Simulation summary

an extra H atom in amorphous Ru70Ta30, in one cell, at the highest saddle of the easiest endless path, with nearby atoms Ru 1.74, Ta 2.07, Ta 2.15, Ta 2.49 Å away, without zero-point energy by r2SCAN meta-GGA (remark: this method missed its lab check on diffusion barriers; for H in metallic glasses such barriers are mostly above the measured ones; a learned potential made the glass) -> activation energy of permeation (per atom, from H2 gas) 0.35 eV, activation energy of diffusion 0.55 eV